A free-standing (001) nanofilm (thickness 2.8 nm) of Al₃Zr (I4/mmm) (D023 structure, 19 atomic layers, both faces Al-terminated and cut 2.14 Å above the next Al/Zr layer, 300 K, current along [010], by projection on atomic spheres) was studied in r2SCAN meta-GGA, where its G_layer/G_total (ballistic, layer 7 from the top, Al) equals 2.3 %, its G_layer/G_total (ballistic, layer 8 from the top, Al) equals 1.2 %, its G_layer/G_total (ballistic, layer 9 from the top, Zr) equals 10.1 % and its G_layer/G_total (ballistic, layer 10 from the top, Al) equals 2.2 %.